Simulation summary

Within HSE06 hybrid DFT, a complex of Ge substituting for Zr and Nb substituting for Zr in monoclinic ZrO2 (charge 0, spin 1/2, about C1 symmetry, nucleus: Zr with 7 O at 2.05 to 2.28 Å, 3.65 Å from the atom with the most spin) (remark: hardly checked against measurements for such a metal; this charge is never the stable one; the isotropic part is numerically unsure by about 3 MHz; the isotropic part lacks core polarization) is found to have an a_iso(⁹¹Zr) of -7.20 MHz.